Computed values

We ran r²SCAN+rVV10 on rescaled PBEsol geometries on an atomic S adsorbate on the (111)-oriented surface of copper [Fm-3m] (surface: vicinal (557) (no reconstruction), step: type A (close-packed, square microfacet), terrace width: 12.4 Å, coverage: 1 S per 7.6 Å of step, site: terrace-center hcp, coordination: 3 terrace Cu) (remark: not checked against measurements) and found that its ΔE vs. lowest-energy terrace site is 0.11 eV.